| compound | symmetry | method | ΔEf [eV/atom] |
|---|---|---|---|
| trigonal PtSnTa2Se8 | P3m1 | rev-vdW-DF2 | -0.53 |
| rhombohedral LuAP | R3m | PBE | -3.19 |